[DFT-r2SCAN] Ge (Fd-3m), S substituting for Ge at an undissociated screw dislocation, Burgers vector 1/2⟨110⟩, line along ⟨110⟩, core structure: glide set, reconstructed with a double period, one defect per 16.1 Å of line: distance from S to its nearest atom (at the core, charge 0) = 2.31 Å, Löwdin charge of S (at the core, charge 0) = -0.26 e, distance of its best site from the core's centre (charge 0) = 0.9 Å, excess Voronoi volume of its best site in the clean core (charge 0) = 5.5 %
[DFT-HSE06] Si2N2O (Cmc21), B on Si's site next to P on Si's site, charge -1, spin 1/2, about C1 symmetry, nucleus: B with 1 O at 1.47 Å and 3 N at 1.57 to 1.59 Å, part of the defect, 3.03 Å from the atom with the most spin (remark: this charge is never the stable one; in a test radical the isotropic part was over 25% off the all-electron value): isotropic ¹¹B hyperfine coupling a = 69.8 MHz, axial ¹¹B hyperfine coupling b (A∥ = a + 2b) = 6.12 MHz